First-principles data

| Compound | Space group | Case | Functional | Result |
|---|---|---|---|---|
| alpha-hafnium nitride chloride | - | - | r2SCAN, of the electrons alone | birefringence 0.491; refractive index 2.158 |
| orthorhombic MnKSb | Cmcm, #63 | - | r2SCAN+rVV10 | mean electron effective mass 1.45 electron masses |
| monoclinic Sc2K2Se3S | P21/m, #11 | - | r2SCAN+rVV10 | volume 24.9 Å³ per atom |
| cubic Au4CaNa | F-43m, #216 | - | DFT-r2SCAN | net magnetic moment 0.00 μB per atom |
| LiY2Ga | Fm-3m | - | DFT-PBEsol | logarithmic mean energy of the phonons that couple 15.5 meV; product of λ and the phonons' mean square energy 75 meV²; thermodynamic critical field at 0 K 0 mT |
| cubic TlNaRb2Br6 | Fm-3m, #225 | - | r2SCAN+rVV10 | density 4.29 g/cm³; energy above competing phases 34 meV/atom; cohesive energy 2.80 eV/atom |
| tetragonal ZnBaGe3 | I-4m2, #119 | wavelength: 800, thickness: 10 | PBEsol, from the optical spectrum | plasma energy of the free electrons 3.65 eV |
| rhombohedral Pd3Na8As | R3m, #160 | - | DFT-r2SCAN | net magnetic moment 0.00 μB per atom |